Calculated properties

| Crystal | Symmetry | System | Functional | Remark | Result |
|---|---|---|---|---|---|
| Langmuir–Hinshelwood step TiF4(a) + Si(a) → TiF3(a) + SiF(a) on the Si/Ti-terminated (0001) face of Ti5Si3 | - | - | RPBE//rev-vdW-DF2 | this method puts whole depositions too far uphill; the program warned about an electronic state | reaction energy with each species adsorbed separately -0.23 eV |
| GeO2 on (001)-oriented Ge | - | O atom (bonded to 2 Ge at 1.76 to 1.77 Å with an angle of 154°; 1.8 Å from the defect's centre; 0.5 Å into the Ge from the interface) at a Ge dangling bond (backed by two Ge and one O) (charge 0; spin moment 1 μB; 0.8 Å into the Ge from the interface) in a stack | HSE | one small model of the interface | net charge on O from ground-state IAO population analysis -0.81 e |
| hydroxylated α-Al2O3(0001) surface with 5.1 terminal and 5.1 bridging OH groups per nm² | - | Si atom (in SiH3; bonded to 3 H, and to O of the surface) of the adsorbed product of the step O-H* + SiH3(NiPr2) → O-SiH3* + HNiPr2, coverage 0.73 per nm² | r²SCAN ΔSCF on r²SCAN+rVV10 geometries | not checked against measurements; the product may have lower forms | Si 2p3/2 core-level shift (CLS) referenced to Si coordinated by 3 H and N in gas-phase SiH3(NiPr2) 0.15 eV; initial-state contribution to the Si 2p3/2 core-level shift relative to Si bonded to 3 H and N in gaseous SiH3(NiPr2) 0.58 eV; Si 2p3/2 CLS final-state contribution (ref. Si bonded to 3 H and N, gaseous SiH3(NiPr2)) -0.43 eV |
| NbC | Fm-3m, No. 225 | diffusion of interstitial silicon | optB86b-vdW on r²SCAN geometries | not checked against measurements | migration barrier in all three dimensions 2.91 eV; transition-state solution energy of Si, highest saddle, vs. elemental bulk Si 9.05 eV |
| cubic Y2O3 | Ia-3, No. 206 | hydrogen in an interstitial position complexed with silicon incorporated on the yttrium sublattice, charge +2, C1 symmetry, local vibrational mode: the 5th highest of 7 | r²SCAN | its lab check passed, but had no case like this | isotopic shift Δν in the harmonic approximation (³⁰Si relative to ²⁸Si at the Si atom of the defect) -11.1 cm^-1 |
| Ru | P6_3/mmc, No. 194 | diffusion of interstitial sulfur, at the highest saddle for diffusion within the (001) plane, S next to 7 Ru | r²SCAN | rough, from a coarse k-mesh | defect relaxation volume 19.9 Å³ |
| strontium and germanium co-doped AlN, rocksalt phase, at 4.17% and 4.17% of the cation sites, respectively | - | stress-free, one quasi-random Al44Sr2Ge2N48 cell | r²SCAN+rVV10 | not checked against measurements | lattice parameter a 4.105 Å |
| fluorinated monoclinic ZrO2(-111) surface at a F coverage of 18.0 nm⁻² | - | reaction Zr(CH3)* + 3 F* → Zr vacancy + ZrF3(CH3)(g) at a top Zr atom (originally bonded to 6 F; already out on the surface, 6.4 Å from its lattice site), in a rebuilt form of the surface, 1.33 nm² cell | ωB97M-V//r²SCAN+rVV10 | not checked against measurements; includes a rearrangement of the surface; the surface has many rebuilt forms, and lower ones may exist; the surface is metastable, as it has a lower form | energy change on desorption of the etch product 2.52 eV |
| HCO adsorbed on Mo(110) precovered with 1.1 PhMe per nm² | - | 1.75 nm² cell | r²SCAN+rVV10//rev-vdW-DF2 | the same calculation in rev-vdW-DF2 missed its lab check on clean surfaces | formation energy taking CH4(g), H2O(g) and H2(g) as reference states 0.23 eV |
| otherwise clean GaN(10-10) | - | reaction OH* + H* → O* + H2(g) (elimination from an adsorbed fragment; the group's H leaves with the other site's H, and its O atom bonds to that site) at two bonded surface atoms (Ga-OH and N-H), 1.32 nm² cell | RPBE//r²SCAN+rVV10 | not checked against measurements | ΔE‡ 4.64 eV; Ea,rev (largest minimum-to-saddle rise) 0.47 eV |
| W in place of one Ti atom 4.5 Å below the Si-terminated C49-TiSi2(021) surface | - | axes a < c < b | RPBE on rescaled rev-vdW-DF2 geometries | the same calculation in rev-vdW-DF2 missed its lab check on pure metals; the real surface would probably be partly covered by its own adatoms | E_f(W_Ti) with respect to solid W and Ti 1.46 eV |
| AgCl (100) surface | - | reaction Ag* + Cl* + PMe3(g) → Ag vacancy + AgCl(PMe3)(g) at a top Ag atom (originally bonded to 4 Cl), 1.81 nm² cell | ωB97M-V//r²SCAN+rVV10 | not checked against measurements; the whole slab distorted, so it may not be the real surface | overall reaction energy per atom removed 1.34 eV |